gaseous In(iPr)3, name: triisopropylindium by r2SCAN-D4//ωB97X-D3(BJ) (remark: not checked against measurements) => IP_vert 7.36 eV, adiabatic ionization potential 6.61 eV, adiabatic EA 0.66 eV, VDE of the anion 1.21 eV
defect complex of an oxygen vacancy and an added nitrogen atom near the a-HfO$_{2}$/a-In$_{3}$GaZn$_{2}$O$_{8}$ heterointerface, 0.5 Å into the amorphous In3GaZn2O8 from interface 1 by HISS (remark: one site in one model; a metastable level in HSE06; includes a wider rearrangement of the stack; the same calculation in HSE06 missed its lab check) => ε(+3/+2) − E$_{VBM}$, a-In$_{3}$GaZn$_{2}$O$_{8}$ 1.94 eV, ε(+2/+1) − E$_{VBM}$, a-In$_{3}$GaZn$_{2}$O$_{8}$ 2.09 eV
wurtzite ZnO doped with 50% Mg on the cation sites, (0001) film at -1% biaxial strain, one quasi-random Zn24Mg24O48 cell, lowest unconstrained path found for polarization reversal in 48 formula units by LDA (remark: not checked against measurements) => barrier height for polarization switching 62.3 meV per formula unit
rutile germanium oxide, complex of arsenic incorporated on the germanium sublattice and interstitial hydrogen, in its lowest form at each charge by DD-r2SCAN (remark: not checked against measurements) => minimum principal component of the elastic dipole tensor for q = 0 (positive = expansive) 17.7 eV, intermediate principal elastic dipole component, charge 0 (sign convention: positive = expansive) 21.6 eV, P$_{1}$ in the 0 charge state (elastic dipole principal values ordered P$_{1}$ ≥ P$_{2}$ ≥ P$_{3}$, positive for dilatation of the crystal) 27.1 eV
zinc-blende InP [F-43m], Sb on In's site, charge 0, atom: P with 3 In at 2.57 Å and 1 Sb at 2.65 Å, 2.7 Å from the defect by PBEsol ΔSCF on r2SCAN geometries (remark: such values missed their lab check, which had only other elements; one k-point can split like atoms by about 0.3 eV) => P 2p BE shift vs. pristine crystal -0.04 eV
rhombohedral ZnInGaO$_{4}$ (IGZO) [R3m], rhenium incorporated on the gallium sublattice, with the pure elements as reservoirs by r2SCAN with HSE06 band edges (remark: not checked against measurements) => formation energy ΔE$_{f}$ with the Fermi level at the center of the bandgap 2.11 eV, most stable charge state with the Fermi level at midgap 2 e
the reaction cyclo[C(CH2CH2)CHCHCHCH]* → cyclo[C(CHCH2)CHCHCHCH]* + H* on Ru(10-11) by harmonic transition-state theory on r2SCAN+rVV10//rev-vdW-DF2 (remark: the same calculation in rev-vdW-DF2 missed its lab check on barriers) => log10 k$_{fwd}$ (s⁻¹) at 200 °C 11.0, log10 k$_{fwd}$ (s⁻¹) at 300 °C 11.4, log10 k$_{fwd}$ (s⁻¹) at 400 °C 11.7, log10(k$_{rev}$/s⁻¹) at 300 °C, per site at unit coverages 3.0
isolated neutral Rb–Zr diatomic system, lowest electronic state found, relative to the separate atoms by scalar-relativistic PBE0 (remark: not checked against measurements) => pair potential V(r) at r = 0.3 Å 9293.8 eV, pair potential V(r) at r = 0.35 Å 6195.7 eV, pair potential V(r) at r = 0.4 Å 4333.5 eV, pair potential V(r) at r = 0.45 Å 3169.4 eV, pair potential V(r) at r = 0.5 Å 2283.2 eV, pair potential V(r) at r = 0.6 Å 1234.6 eV